First-principles data

| crystal | symmetry | case | functional | remark | result |
|---|---|---|---|---|---|
| Mo<sub>3</sub>S<sub>5</sub>Se<sub>5</sub>Ta<sub>2</sub> | Cm | - | SG4 | - | density of states within about 0.4 eV of the Fermi level 0.402 states/eV per atom |
| NiRh<sub>3</sub> | Pmmm | neutral antisite Rh on the Ni sublattice (RhNi), 32-atom host supercell | r2SCAN | - | density of states within about 0.4 eV of the Fermi level 1.482 states/eV per atom |
| Au<sub>2</sub>Nb<sub>3</sub> | I4/mmm | - | BLYP | - | density of states within about 0.4 eV of the Fermi level 0.674 states/eV per atom |
| Ge<sub>4</sub>Ni<sub>5</sub>PdPt | P3m1 | - | HSE06 | - | density of states within about 0.4 eV of the Fermi level 0.348 states/eV per atom |
| N<sub>8</sub>TaY<sub>3</sub>Zr<sub>3</sub> | R-3m | Nb at the Zr position (NbZr), on 1 of 12 sublattice sites | r2SCAN | - | density of states within about 0.4 eV of the Fermi level 0.166 states/eV per atom |
| Pd4AgO8 | C2/m | F substituting for O (site 2 of 3), 1 in 16 | r2SCAN | - | density of states within about 0.4 eV of the Fermi level 0.389 states/eV per atom |
| S<sub>8</sub>Se<sub>2</sub>Ta<sub>2</sub>W<sub>3</sub> | Cm | - | LDA | - | density of states within about 0.4 eV of the Fermi level 0.255 states/eV per atom |
| Fe<sub>2</sub>Pt<sub>3</sub> | Fdd2 | neutral Pt-site vacancy (VPt) (site 2 of 2), 30-atom host supercell | EV93 | - | density of states within about 0.4 eV of the Fermi level 0.792 states/eV per atom; spin polarisation near the Fermi level -54.79 %; net spin moment of the cell 43.96 μB; largest spin moment on one atom 3.178 μB |
| Co<sub>4</sub>Ge<sub>4</sub>Sn<sub>2</sub>Y | I-42m | - | PBEsol | - | density of states within about 0.4 eV of the Fermi level 0.518 states/eV per atom |
| NbS<sub>6</sub>Se<sub>2</sub>W<sub>3</sub> | Imm2 | Bi at the Se position (BiSe), on 1 of 4 sublattice sites | HSE06+D3(BJ) | doubtful: the cell isn't fully relaxed | density of states within about 0.4 eV of the Fermi level 0.264 states/eV per atom |
| CGeHfZr | P-6m2 | neutral Ge-site vacancy (VGe) (next to 6 Zr), 32-atom host supercell | optB88-vdW | - | density of states within about 0.4 eV of the Fermi level 0.424 states/eV per atom |
| Al<sub>4</sub>N<sub>4</sub>NaTi<sub>7</sub> | Aem2 | long dopant–dopant distance | HSE06 | - | density of states within about 0.4 eV of the Fermi level 0.283 states/eV per atom |
| Al<sub>2</sub>RhRu<sub>2</sub>Nb | P4mm | substitutional Ag impurity at the Ru site (14-fold site), on 1 of 8 sublattice sites | HSEsol | - | density of states within about 0.4 eV of the Fermi level 0.361 states/eV per atom |
| CaMg6Y | P4/mmm | neutral Y-on-Mg antisite (site 2 of 2), 32-atom cell | PBEsol | - | density of states within about 0.4 eV of the Fermi level 0.778 states/eV per atom |
| beta1-Ni<sub>3</sub>Si | - | - | MS0 | - | density of states within about 0.4 eV of the Fermi level 0.563 states/eV per atom |
| Al<sub>6</sub>Cu<sub>2</sub>Ru | P-3m1 | - | MGGAC | - | density of states within about 0.4 eV of the Fermi level 0.367 states/eV per atom |
| CrTa<sub>3</sub>W<sub>4</sub> | P4/mmm | - | PBEsol | - | density of states within about 0.4 eV of the Fermi level 0.554 states/eV per atom |
| As<sub>8</sub>Hf<sub>2</sub>Ni<sub>3</sub>Zr<sub>2</sub> | P-4m2 | - | WC | - | density of states within about 0.4 eV of the Fermi level 0.430 states/eV per atom |
| MnCuFe8Pd4Ni2 | I4/mmm | - | PBEsol | doubtful | density of states within about 0.4 eV of the Fermi level 0.939 states/eV per atom; largest spin moment on one atom 2.734 μB |
| CrTiHfN3 | Cm | - | PBEsol | - | density of states within about 0.4 eV of the Fermi level 0.414 states/eV per atom; spin polarisation near the Fermi level -17.58 %; largest spin moment on one atom 1.678 μB |
| In<sub>2</sub>La<sub>2</sub>OSc<sub>2</sub> | I4/mmm | neutral O-site vacancy (VO), 35-atom host supercell | r2SCAN | - | density of states within about 0.4 eV of the Fermi level 0.620 states/eV per atom |
| Cu<sub>13</sub>Pd<sub>2</sub> | P-1 | - | HSE06 | - | density of states within about 0.4 eV of the Fermi level 0.236 states/eV per atom |
| HfZrN2 | P-6m2 | - | PBEsol | - | density of states within about 0.4 eV of the Fermi level 0.251 states/eV per atom; shear modulus (Hill average) 163.9 GPa; Young's modulus (Hill average) 409.4 GPa; elastic constant C11 523.8 GPa; elastic constant C12 150.5 GPa; elastic constant C13 134.3 GPa |
| CoSi<sub>2</sub>Zr | Immm | - | PBEsol | doubtful: it relaxed to a cell whose proportions differ from the given one's by over 8% | density of states within about 0.4 eV of the Fermi level 0.380 states/eV per atom |
| Au<sub>2</sub>PtY | I-4m2 | neutral antisite Pt on the Au sublattice (PtAu) (site 1 of 2), 36-atom host supercell | PBEsol | - | density of states within about 0.4 eV of the Fermi level 0.300 states/eV per atom |
| PPt<sub>5</sub>Tl | P4/mmm | neutral interstitial N atom (N<sub>i</sub>), 28-atom host supercell | PBEsol | - | density of states within about 0.4 eV of the Fermi level 0.322 states/eV per atom |
| Co<sub>3</sub>Hf<sub>2</sub>Mn | R-3m | Ir at the Co position (IrCo), on 1 of 12 sublattice sites | HSE06 | - | density of states within about 0.4 eV of the Fermi level 0.397 states/eV per atom; spin polarisation near the Fermi level -2.63 %; net spin moment of the cell 24.57 μB; largest spin moment on one atom 3.495 μB |
| AlB2-type B<sub>2</sub>V | P6/mmm | Lu at the vanadium position (Lu<sub>V</sub>), on 1 of 8 sublattice sites | PBEsol | - | density of states within about 0.4 eV of the Fermi level 0.378 states/eV per atom |
| MoTe<sub>8</sub>TiW<sub>2</sub> | P3m1 | - | r2SCAN+rVV10 | - | density of states within about 0.4 eV of the Fermi level 0.230 states/eV per atom |
| As<sub>8</sub>Pd<sub>3</sub>Rh | R-3 | Pt at the Pd position (PtPd), on 1 of 6 sublattice sites | r2SCAN | - | density of states within about 0.4 eV of the Fermi level 0.302 states/eV per atom |
| Al<sub>5</sub>CoHf | P4/mmm | neutral Hf-site vacancy (VHf), 28-atom host supercell | PBEsol | - | density of states within about 0.4 eV of the Fermi level 0.338 states/eV per atom |
| La2Pd4InSi3 | P-4m2 | - | HSE06 | - | density of states within about 0.4 eV of the Fermi level 0.446 states/eV per atom |